Q: What does RPA+ on HSE06's orbitals give for diffusion of interstitial cobalt in carbon (diamond-cubic, neutral, unpaired electrons: 1)?
A: The E<sub>mig</sub> for diffusion in three dimensions is 0.43 eV.

Q: What does CCSD(T) embedded in RPA+ give for Zr migration by the interstitial mechanism in BAs (zinc-blende, charge 0) (remark: The region's orbitals weren't clearly set apart from the rest in both structures, so the two regions may not be alike; The program warned of embedding_orbital_count_uncertain; this method missed its lab check)?
A: The E<sub>mig</sub> for diffusion in three dimensions is 2.34 eV.

Task: estimate the hybrid DFT (HSE06) result for B migration by the interstitial mechanism in Si2N2O [Cmc21] (orthorhombic, charge -1).
Answer: E<sub>mig</sub> within the (0 0 1) plane 3.40 eV

Task: estimate the DFT (r2SCAN) result for diffusion of interstitial argon in beryllium oxide [P6<sub>3</sub>mc, hexagonal] (wurtzite, neutral).
Answer: barrier to long-range migration in three dimensions 1.26 eV

Q: What does r²SCAN+U on a learned potential's paths give for yttrium vacancy diffusion in pyrochlore Y<sub>2</sub>Mn<sub>2</sub>O<sub>7</sub> (ion charge: 3, path: the easiest)?
A: The activation energy for migration is 3.01 eV.

Q: What does hybrid DFT (HSE06) give for diffusion of interstitial antimony in indium oxide (bixbyite, +3 charge state) (remark: In r2SCAN a form with the displaced host atom further from the guest, or the host further rearranged, lies up to 0.4 eV below the lowest compact form; this method missed its lab check)?
A: The E<sub>mig</sub> for diffusion in three dimensions is 1.31 eV.

Q: What does DFT (r2SCAN) give for V<sub>Ta</sub>-mediated Re<sub>Ta</sub> diffusion in tantalum [Im-3m, cubic] (bcc)?
A: The barrier to long-range migration in three dimensions is 2.14 eV, the highest saddle-point energy for solute jumps is 2.14 eV, the diffusion activation energy is 4.98 eV, the monovacancy formation energy is 3.05 eV and the binding energy of the solute-vacancy pair (positive when bound) is 0.21 eV.

Q: What does CCSD(T) embedded in RPA+ give for diffusion of interstitial fluorine in gallium antimonide (zinc-blende, -1 charge state) (remark: The region's orbitals weren't clearly set apart from the rest in both structures, so the two regions may not be alike; not checked against measurements)?
A: The E<sub>mig</sub> for diffusion in three dimensions is 0.69 eV.

Task: estimate the RPA+ on r²SCAN's orbitals result for diffusion of interstitial lanthanum in gallium nitride (wurtzite, +3 charge state) (remark: In r2SCAN a form with the displaced host atom further from the guest, or the host further rearranged, lies up to 0.8 eV below the lowest compact form; this method missed its lab check).
Answer: E<sub>mig</sub> (within the (0 0 1) plane) 0.88 eV

Q: What does DFT (r2SCAN) give for Cu migration by the interstitial mechanism in SnO2 [P42/mnm] (rutile, charge +1)?
A: The energy barrier for migration along [0 0 1] is 0.07 eV and the activation barrier for 3D migration (upper bound) is 1.44 eV.

Q: What does hybrid DFT (HSE06) give for diffusion of interstitial magnesium in germanium dioxide [P4<sub>2</sub>/mnm, tetragonal] (rutile, +2 charge state)?
A: The energy barrier for migration along [0 0 1] is 0.36 eV.

Q: What does hybrid DFT (HSE06) give for diffusion of interstitial silver in zirconia [P2<sub>1</sub>/c, monoclinic] (monoclinic, +1 charge state)?
A: The barrier to long-range migration in three dimensions is 2.23 eV.

Task: estimate the hybrid DFT (HSE06) result for diffusion of interstitial helium in cadmium telluride [F-43m, cubic] (zinc-blende, neutral).
Answer: barrier to long-range migration in three dimensions 0.38 eV

Task: estimate the hybrid DFT (HSE06) result for Mn migration by the interstitial mechanism in Y2O3 [Ia-3] (bixbyite, charge +2, unpaired electrons: 5).
Answer: barrier to long-range migration in three dimensions 0.71 eV

Q: What does CCSD(T) embedded in RPA+ give for diffusion of interstitial copper in yttrium fluoride (orthorhombic, +1 charge state) (remark: this method missed its lab check)?
A: The migration energy barrier in the [0 1 0] direction is 0.76 eV.

Task: estimate the HSE06 on a learned potential's paths result for Bi migration by the vacancy mechanism in rhombohedral Bi2Se3 [R-3m] (charge: 3, path: the easiest).
Answer: activation energy for migration 1.34 eV

Q: What does RPA+ on r²SCAN's orbitals give for V<sub>Mg</sub>-mediated In<sub>Mg</sub> diffusion in magnesium oxide (rock-salt, -1 charge state) (remark: this method missed its lab check)?
A: The E<sub>mig</sub> for diffusion in three dimensions is 2.35 eV.

Task: estimate the r²SCAN on a learned potential's paths result for Ge migration by the vacancy mechanism in SnGe3 [P-4m2] (path: the easiest).
Answer: activation energy for migration 0.71 eV

Q: What does hybrid DFT (HSE06) give for diffusion of interstitial gold in lanthanum oxide [P-3m1, trigonal] (hexagonal, -1 charge state) (remark: In r2SCAN a form with the displaced host atom further from the guest, or the host further rearranged, lies up to 0.2 eV below the lowest compact form)?
A: The E<sub>mig</sub> within the (0 0 1) plane is 0.91 eV.

Q: What does DFT (r2SCAN) give for Ge migration by the vacancy mechanism in AlN [P63mc] (wurtzite, on Al's site, paired with a vacancy of Al, charge -2)?
A: The E<sub>mig</sub> within the (0 0 1) plane is 2.49 eV, the highest saddle-point energy for solute jumps is 2.49 eV and the activation barrier for 3D migration (upper bound) is 3.01 eV.

Q: What does r²SCAN on a learned potential's paths give for diffusion of interstitial nitrogen in Ta<sub>4</sub>C<sub>3</sub>N [Pm-3m, cubic] (path: the easiest)?
A: The activation energy for migration is 1.17 eV.

Task: estimate the r²SCAN on a learned potential's paths result for barium vacancy diffusion in Ba<sub>3</sub>AuSi<sub>2</sub> [P2<sub>1</sub>/c, monoclinic] (path: the easiest).
Answer: activation energy for migration 0.48 eV

Task: estimate the hybrid DFT (HSE06) result for diffusion of interstitial tantalum in zinc sulfide [F-43m, cubic] (zinc-blende, +4 charge state, unpaired electrons: 1) (remark: In r2SCAN a form with the displaced host atom further from the guest, or the host further rearranged, lies up to 0.2 eV below the lowest compact form).
Answer: barrier to long-range migration in three dimensions 1.05 eV

Task: estimate the RPA+ on HSE06's orbitals result for diffusion of interstitial tin in zinc selenide (zinc-blende, neutral) (remark: this method missed its lab check).
Answer: E<sub>mig</sub> for diffusion in three dimensions 0.53 eV